Computed values

MoNiP₂ (space group P6₃/mmc), (10-10) facet, d_slab = 8.7 Å
functional: PBE
average DOS within approximately ±0.2 eV of the Fermi level: 0.553 states/eV per atom

NbMo2 (space group P-3m1), (10-10) surface, 13.1 Å film
functional: AM05
remark: doubtful: the cells may differ in a second way, such as a distortion that only some of them made, so their differences needn't come from the stated change
average DOS within approximately ±0.2 eV of the Fermi level: 0.899 states/eV per atom

C1b MnPtSb, (110) facet, d_slab = 8.8 Å
functional: PBE
average DOS within approximately ±0.2 eV of the Fermi level: 0.382 states/eV per atom
DOS spin polarization near EF: 42.01 %
maximum spin magnetic moment on a single atom: 3.969 μ_B

TaW2 (space group Fmmm)
functional: r2SCAN
average DOS within approximately ±0.2 eV of the Fermi level: 0.428 states/eV per atom
⟨vF⟩: 7.901 10⁵ m/s

VS₂ (vanadium disulfide) (space group P-3m1), ultrathin sheet, N = 5 layers
functional: PBE+D3(BJ)
average DOS within approximately ±0.2 eV of the Fermi level: 0.684 states/eV per atom

Si₄VW (space group Cmmm), (010) facet, d_slab = 11.7 Å
functional: LDA (VWN)
average DOS within approximately ±0.2 eV of the Fermi level: 0.600 states/eV per atom

C40 niobium disilicide, (0001) facet, d_slab = 11.0 Å
functional: r2SCAN
average DOS within approximately ±0.2 eV of the Fermi level: 0.698 states/eV per atom

ClNTi₂ (space group P-3m1)
functional: PBE
average DOS within approximately ±0.2 eV of the Fermi level: 0.715 states/eV per atom
⟨vF⟩: 1.966 10⁵ m/s

C₂SiTa (space group P6₃mc), (11-20) facet, d_slab = 6.4 Å
functional: PBEsol
average DOS within approximately ±0.2 eV of the Fermi level: 0.263 states/eV per atom

AgCdLi₂ (space group F-43m), (100) facet, d_slab = 6.9 Å
functional: PBEsol
remark: doubtful
average DOS within approximately ±0.2 eV of the Fermi level: 0.464 states/eV per atom

BiSn, thin (001)-oriented layer, thickness ~10 Å, Al replacing the outermost Sn atoms
functional: PBE
remark: doubtful
average DOS within approximately ±0.2 eV of the Fermi level: 0.555 states/eV per atom

Ge₂LaNi₂ (space group I4/mmm), (100) facet, d_slab = 8.3 Å
functional: PBE
average DOS within approximately ±0.2 eV of the Fermi level: 0.646 states/eV per atom

NRu₂ (space group R-3m), (11-20) facet, d_slab = 6.9 Å
functional: r2SCAN
average DOS within approximately ±0.2 eV of the Fermi level: 1.004 states/eV per atom

CsCl-type nickel monoaluminide
functional: LDA
average DOS within approximately ±0.2 eV of the Fermi level: 0.424 states/eV per atom
⟨vF⟩: 6.938 10⁵ m/s

HfOTe (space group P3m1)
functional: r2SCAN
average DOS within approximately ±0.2 eV of the Fermi level: 0.193 states/eV per atom
⟨vF⟩: 3.491 10⁵ m/s

FeMo₂, thin (001)-oriented layer, approximately 13 Å thick, {110} in cubic notation, with rhenium replacing the outermost molybdenum
functional: PW91
average DOS within approximately ±0.2 eV of the Fermi level: 1.010 states/eV per atom
DOS spin polarization near EF: -2.05 %
maximum spin magnetic moment on a single atom: 2.225 μ_B

Bi3Se4 (space group R-3m), sheet, 2 layers
functional: PBE+D3(BJ)
average DOS within approximately ±0.2 eV of the Fermi level: 0.360 states/eV per atom

rhombohedral bismuth, (0001) facet, d_slab = 7.8 Å
functional: PBE
remark: doubtful
average DOS within approximately ±0.2 eV of the Fermi level: 0.125 states/eV per atom

MnCoPtNi (space group Pmm2), (110) surface, 8.5 Å film
functional: PBE
average DOS within approximately ±0.2 eV of the Fermi level: 1.027 states/eV per atom
DOS spin polarization near EF: -45.30 %
maximum spin magnetic moment on a single atom: 3.787 μ_B

CN₂NbTi₂ (space group Imm2), (010) facet, d_slab = 8.6 Å
functional: PBEsol
remark: doubtful
average DOS within approximately ±0.2 eV of the Fermi level: 0.474 states/eV per atom

NbTa, thin (010)-oriented layer, ~14 Å thick ({110} of the parent cubic lattice)
functional: LDA (VWN)
average DOS within approximately ±0.2 eV of the Fermi level: 1.300 states/eV per atom

beta-Bi₂Pd, ultrathin sheet, N = 4 layers
functional: vdW-DF-cx
average DOS within approximately ±0.2 eV of the Fermi level: 0.405 states/eV per atom

η-AuSn₄ (space group Ccce)
functional: PBE
average DOS within approximately ±0.2 eV of the Fermi level: 0.407 states/eV per atom

fcc gold, (001) facet, d_slab = 8.2 Å
functional: PBE
average DOS within approximately ±0.2 eV of the Fermi level: 0.284 states/eV per atom

Au₄Cu (space group R-3m), (10-11) facet, d_slab = 7.6 Å
functional: PBEsol
average DOS within approximately ±0.2 eV of the Fermi level: 0.306 states/eV per atom

Al (space group Fm-3m), (111) surface, 6.9 Å film
functional: r2SCAN
remark: doubtful
average DOS within approximately ±0.2 eV of the Fermi level: 0.331 states/eV per atom

Ag₂In₅ (space group C2/m), (001) facet, d_slab = 14.2 Å
functional: r2SCAN
average DOS within approximately ±0.2 eV of the Fermi level: 0.407 states/eV per atom

A7 antimony
functional: PW91
remark: doubtful
average DOS within approximately ±0.2 eV of the Fermi level: 0.083 states/eV per atom

IrPtSi₂ (space group P2₁/m)
functional: PBEsol
average DOS within approximately ±0.2 eV of the Fermi level: 0.132 states/eV per atom

CoGeRuZn (space group F-43m), (110) facet, d_slab = 6.2 Å
functional: PBEsol
average DOS within approximately ±0.2 eV of the Fermi level: 1.013 states/eV per atom

Ti3Te4 (space group C2/m)
functional: PBE
average DOS within approximately ±0.2 eV of the Fermi level: 0.928 states/eV per atom

ZrCoH₃ (zirconium cobalt hydride) (space group Cmcm), (100) facet, d_slab = 3.5 Å
functional: PBE
average DOS within approximately ±0.2 eV of the Fermi level: 0.367 states/eV per atom
DOS spin polarization near EF: -12.88 %
maximum spin magnetic moment on a single atom: 1.157 μ_B